Simulation summary

formula & space group & theory & remark & result \\
\hline
C9H11Cl3N6Pt & P21/m & r2SCAN+rVV10 & - & mh* at 3° from [101] 4.5 m0; mh* at 9° from [10−1] 40 m0 \\
Y13Mg2 & P-1 & r2SCAN meta-GGA & metallic, and in good metals electrons carry most of the heat & K/G 1.73; vl 4.11 km s⁻¹; transverse sound velocity 2.35 km s⁻¹; average acoustic velocity 2.61 km s⁻¹; Debye temperature TD 245 K; minimal lattice thermal conductivity (k_min) 0.49 W/m·K \\
Ti2IrAl & F-43m & r2SCAN meta-GGA & - & bare intraband plasma frequency ħω_p 2.72 eV; energy of the lowest plasmon mode 18.84 eV; solar absorptance of an opaque sample 50 %; daylight transmission at 10 nm thickness 13 %; mean imaginary dielectric constant ε₂ due to interband transitions at wavelengths of 800 to 2500 nm 8.0 \\
LaYCu & I4mm & r2SCAN meta-GGA & - & reflectance at a wavelength of 450 nm 56 %; reflectance at a wavelength of 550 nm 57 %; reflectance at a wavelength of 633 nm 60 %; reflectance at a wavelength of 650 nm 61 % \\
La2MgMnSe5 & Cmc21 & HSE06 hybrid DFT & - & computed bandgap energy 1.69 eV \\
TiTa2Rh9 & P4/mmm & r2SCAN meta-GGA & metallic, and in good metals electrons carry most of the heat & K/G 1.72; vl 6.12 km s⁻¹; transverse sound velocity 3.50 km s⁻¹; average acoustic velocity 3.89 km s⁻¹; Debye temperature TD 478 K; minimal lattice thermal conductivity (k_min) 1.2 W/m·K \\
W2P3 & C2/m & r2SCAN meta-GGA & - & interband ε2 at 0.5 eV 36; interband ε2 at 0.75 eV 33; interband ε2 at 1 eV 20; interband ε2 at 1.25 eV 17; interband ε2 at 1.5 eV 21; interband ε2 at 2 eV 16 \\
Y2AgZn16 & R3m & r2SCAN meta-GGA & - & Y 4d PDOS per atom integrated over occupied states 3.0; mean energy of the filled yttrium 4d states measured from the Fermi level -2.09 eV; Ag 4d PDOS per atom integrated over occupied states 9.8; mean energy of the filled silver 4d states measured from the Fermi level -5.36 eV; Zn 3d PDOS per atom integrated over occupied states 10; mean energy of the filled zinc 3d states measured from the Fermi level -7.75 eV \\
Ti10CrBi4Sb & I422 & r2SCAN meta-GGA & - & maximum spin moment within an atomic sphere 2.55 μB \\
Mg8Ni2In & C2/m & r2SCAN meta-GGA & - & Ni 3d PDOS per atom integrated over occupied states 9.2; mean energy of the filled nickel 3d states measured from the Fermi level -1.57 eV; In 5s PDOS per atom integrated over occupied states 1.7; mean energy of the filled indium 5s states measured from the Fermi level -5.64 eV; In 5p PDOS per atom integrated over occupied states 3.7; mean energy of the filled indium 5p states measured from the Fermi level -2.35 eV \\
Sc4IrPt3 & Pmmm & r2SCAN meta-GGA & - & bare intraband plasma frequency ħω_p 6.59 eV; minimum unscreened plasma energy over polarizations 5.96 eV; energy of the lowest plasmon mode 2.61 eV; transparency bandwidth above the plasmon resonance 0.00 eV; quasi-static Q_LSPR (−ε1/ε2) at 633 nm 0.92; solar absorptance of an opaque sample 35 % \\
La3Y & I4/mmm & r2SCAN meta-GGA & - & electronic density of states at the Fermi level N(EF) 1.63 per eV per atom \\